Crystal  Symmetry  Case  Method  Remark  Result
N_O with added F near the a-SiO2/a-InGaZnO4 interface  -  within non-crystalline InGaZnO4, 3.0 Å from interface no. 1  HISS  one site in one model; the glass itself may hold the carrier; includes a wider rearrangement of the stack; an unsure charge correction; its depth differs with its charge; the same calculation in HSE06 missed its lab check  transition level above valence band of amorphous InGaZnO4 (+6/+4) 0.84 eV; transition level above valence band of amorphous InGaZnO4 (+4/-2) 3.01 eV
amorphous mixed oxide of indium, gallium and zinc in the atomic proportions 1:1:2  -  O atom (bonded to 2 In and 2 Zn; 3.87 Å from the defect) at an O vacancy holding two H (charge +2; as one H on metal and a hydroxyl; the missing O was bonded to 2 In and 2 Zn; nearest metals Zn at 1.9 Å, In at 2.2 Å, In at 2.5 Å, Zn at 2.6 Å and Ga at 3.3 Å)  r2SCAN meta-GGA  such values missed their lab check; a learned potential made the glass  quadrupole coupling C_Q of ¹⁷O -2.20 MHz; field-gradient asymmetry η 0.39
adsorbed SiH3 on Si-terminated CoSi2(111) carrying 9.0 pre-adsorbed Cl per nm²  -  1.12 nm² surface supercell  rev-vdW-DF2  the layer rearranges into a higher form than its reference, and a lower one may exist; may include a further rebuilding of the surface  shortest bond from adsorbate Si to surface Co 2.38 Å; shortest bond from adsorbate Si to surface Si 2.92 Å; Si-H bond length within the adsorbate 1.50 Å
amorphous mixed oxide of indium, gallium and zinc in the atomic proportions 10:1:1  -  Ga atom (with a share of the trapped electrons; neighbours O at 1.89, 1.94, 1.98 and 2.06 Å; nearest metal In at 2.71 Å; 2.72 Å from the defect) at an O vacancy holding one H (charge -1; as H on metal; the missing O was bonded to 4 In; nearest metals In at 2.0 Å, In at 2.5 Å, In at 2.5 Å, Ga at 2.7 Å and In at 3.2 Å)  r2SCAN meta-GGA  such values missed their lab check; a learned potential made the glass; it may ionize in a larger cell; metals trap two of the electrons, and in HSE06 such forms are almost never as stable as charge +1; includes a lasting rearrangement of the glass  quadrupole coupling C_Q of ⁷¹Ga 15.3 MHz; field-gradient asymmetry η 0.36
amorphous In-Ga-Zn oxide (In:Ga:Zn = 1:4:1)  -  Zn atom (bonded to 4 O; 3.28 Å from the defect) at interstitial H (charge -1; as H on metal; nearest metals In at 1.8 Å, Ga at 2.2 Å, Ga at 2.5 Å, Ga at 2.7 Å and In at 2.8 Å)  HSE06 on r2SCAN geometries  such values missed their lab check; a learned potential made the glass; usually not the lowest form at this charge; includes a lasting rearrangement of the glass  quadrupole coupling C_Q of ⁶⁷Zn -18.8 MHz
HfO2  Pca2_1  N_O, O site with Hf coordination number 4 and average bond distance 2.18 Å, supercell moment 0 μB for charge +7, 1 μB for charge +6  r2SCAN meta-GGA  it has rearranged away from the named sites; one charge is never the lowest (negative U); an unsure charge correction; one vibration describes it poorly; a lower structure may be missing; such barriers missed their lab check, and real ones can be far lower  classical capture barrier from the configuration-coordinate curves (hole capture at charge +6) 0.67 eV
product complex of the gas-phase reaction Mo(MeCp)(CO)2(NO) + SiH(OSiH3)3 → MoH(CO)2(NO) + Si(OSiH3)3(cyclo[C(CH3)CHCHCHCH])  -  singlet; second reactant: a molecular model of a hydride; surface modeled: silica  PBE0-D3(BJ)//ωB97X-D3(BJ)  not checked against measurements  enthalpy at 298 K relative to the separated reactants 128.2 kJ/mol
β-Si3N4(0001) with 6.0 NH2 and 6.0 NH per nm², after adsorbing 2.7 HF per nm²  -  reaction HF(g) → HF(surface, split or whole), 1.50 nm² cell  RPBE//r2SCAN+rVV10  not checked against measurements  mean reaction energy (from 1.3 per nm² up to this coverage) -0.62 eV
AlN (wurtzite), Mg content 16.7% and Zr content 16.7% of cation sites  -  (0001)-oriented film at +1% epitaxial strain, biaxial, one Al32Mg8Zr8N48 special quasirandom structure, uniform switching through the hexagonal layered (h-BN-type) phase  HSE06 on r2SCAN+rVV10 geometries  not checked against measurements  switching barrier 190.6 meV per formula unit
bixbyite In2O3  Ia-3  Sn_In-Zn_In associate, charge +1, spin 1/2, on the In site with 6 O at a mean 2.19 Å and the In site with 6 O at a mean 2.19 Å, about C1 symmetry, nucleus: In with 6 O at 2.15 to 2.27 Å, 2.27 Å from the atom with the most spin  DD-PBE0 on HSE06 geometries  a lower, rearranged state exists  quadrupole coupling eQVzz/h of ¹¹⁵In 171 MHz; net spin on the atom (in its Voronoi cell) -0.005 electrons
substrate-free Hf0.5Zr0.5O2 film 4 cation layers thick, cut parallel to the (110) plane of the non-polar Pbcn crystal  -  3 H2O adsorbed on each side of the slab per 39 Å² cell, Hf and Zr on alternating planes, indexed to a 5.0 × 5.7 × 5.2 Å bulk cell  r2SCAN on r2SCAN+rVV10 geometries  not checked against measurements  energy of the crystal that it was cut from relative to the bulk monoclinic (P21/c) phase 107.5 meV per cation
the aqueous oxidation of the Ge-Si bond of Ge(OH)3-SiH3 (a cluster model of SiGe) by H2SO5  -  3 further explicit waters, etchant at 1 mol/L, its parts already together, multistep oxidation  B3LYP-D4/C-PCM  this method missed its lab check; ωB97M-V's barriers for Ge and SiGe are far above those from measured etch rates  Gibbs energy rise at 25 °C (between the two points that set ωB97M-V's barrier) 55.7 kJ/mol
loss of one H atom from adsorbed H2O to the Ir(211) surface, leaving OH* and H*, at an oxygen precoverage of 9.1 atoms per nm²  -  1.09 nm² surface supercell  r2SCAN+rVV10//rev-vdW-DF2  the same calculation in rev-vdW-DF2 missed its lab check on clean surfaces' barriers; the layer rearranges into a lower form than its reference; the layer rearranges into a higher form than its reference, and a lower one may exist; the layer has a lower arrangement that the search missed; the search may have missed a lower arrangement of the layer  reverse activation barrier from the separately adsorbed products 0.81 eV
monoclinic ZrO2  P2_1/c  Pd_Zr, overall spin moment 0 μB when the defect charge is 0, 1 μB when it is -1  DD-r2SCAN  from an extrapolated curve; such barriers missed their lab check, and real ones can be far lower  classical capture barrier from the configuration-coordinate curves (electron capture at charge 0) 1.09 eV
gaseous NiOCl2  -  -  PBE0-D3(BJ)//ωB97X-D3(BJ)  the singlet is spin-contaminated, so the true gap may be twice this  energy of the singlet relative to the quintet 34.7 kJ/mol
c-Si  -  In_Si-Fe_i associate, overall spin moment 4 μB when the defect charge is +1, 3 μB when it is 0  HISS  such barriers missed their lab check, and real ones can be far lower  Marcus capture barrier (hole capture at charge 0) 0.10 eV
gaseous InEtCl2  -  name: dichloro(ethyl)indium  G0W0@ωB97X-D3(BJ)//ωB97X-D3(BJ)  not checked against measurements  binding energy of occupied level 14 (counted from the highest, with levels of like energy grouped) 25.6 eV; binding energy of occupied level 15 (counted from the highest, with levels of like energy grouped) 25.8 eV
the reaction Ta(CH3O)2(NH2)* → Ta(CH3O)2(NH)* + H* on N-terminated ε-TaN(10-11)  -  -  r2SCAN+rVV10//rev-vdW-DF2  this method puts whole depositions too far uphill  reaction energy (each species adsorbed separately) -1.59 eV
reaction HfF4(gas) + 2 Si2H6(gas) ⟶ HfSi2(solid) + 2 SiF2(gas) + 6 H2(gas)  -  -  optB88-vdW//rev-vdW-DF2  this method missed its lab check, putting depositions too far uphill  electronic reaction energy 2.25 eV; reaction free energy with each gas at 1 bar (200 °C) -0.65 eV; reaction free energy with each gas at 1 bar (300 °C) -1.20 eV; reaction free energy with each gas at 1 bar (400 °C) -1.75 eV
AlBr2* dissociation to AlBr* + Br* at the (110) surface of tungsten  -  -  RPBE//rev-vdW-DF2  a bond is so stretched that an adsorbate may be little more than its pieces  activation barrier from the adsorbed reactant 0.02 eV
InGaZnO4  P2/m  Zn_Ga-V_Ga associate, ordered cation arrangement, net magnetization 1 μB (q = -1), 0 μB (q = -2)  HISS + one-dimensional multiphonon theory with HSE06 coupling  one charge is never the lowest (negative U); the spin is unsure; the pair isn't bound at some charges; such values missed their lab check badly, and real capture can be far faster  direct multiphonon capture cross-section at 300 K (electron capture at charge -1) 5.7e-18 cm²
zincite (ZnO)  -  Cu_Zn-Ga_Zn associate, charge +1, spin 1/2, about C1 symmetry, nucleus: Zn with 4 O at 1.96 to 1.99 Å, 3.17 Å from the atom with the most spin  PBEsol on HSE06 geometries  the isotropic part lacks core polarization  isotropic ⁶⁷Zn hyperfine coupling a -2.05 MHz; axial ⁶⁷Zn hyperfine coupling b (A∥ = a + 2b) -0.55 MHz
SiCl3 adsorbed on the Rh (100) facet  -  -  rev-vdW-DF2  this method missed its lab check; some starts fell apart, so it may be short-lived  formation energy (against HCl(g), SiH4(g) and H2(g)) -4.42 eV
elementary step CH3C* → CH2C* + H* on the Al/Cu-terminated θ-CuAl2(101) surface  -  -  harmonic transition-state theory on RPBE//rev-vdW-DF2  -  log10 of the forward rate constant in s⁻¹ (200 °C) 1.6; log10 of the forward rate constant in s⁻¹ (300 °C) 3.5; log10 of the forward rate constant in s⁻¹ (400 °C) 4.9